Simulation summary

HfSiO4 (I41/amd), N on O's site next to Y on Hf's site, charge 0, Cs symmetry, local vibrational mode: the only one, mainly a stretch of Si-N, in a phonon gap by RPBE at r2SCAN's lattice (remark: its lab check passed, but had no case like this) → harm. freq. 876 cm-1
HfO$_{2}$ (Pca2$_{1}$, no. 29), carbon dopant on an oxygen site paired with a fluorine dopant on an oxygen site, charge 0, spin 1/2, on the O site with 3 Hf at a mean 2.10 Å and the O site with 4 Hf at a mean 2.18 Å, about C1 symmetry, nucleus: Hf with 6 O at 2.04 to 2.29 Å and 1 C at 2.23 Å, 2.23 Å from the atom with the most spin by DD-PBE0 on HSE06 geometries (remark: this charge is never the stable one; the electron may be partly the host's own; the isotropic part lacks core polarization) → ¹⁷⁷Hf isotropic hyperfine parameter a$_{iso}$ 49.8 MHz, axial part (A∥ − A$_{iso}$)/2 of the ¹⁷⁷Hf hyperfine tensor 6.64 MHz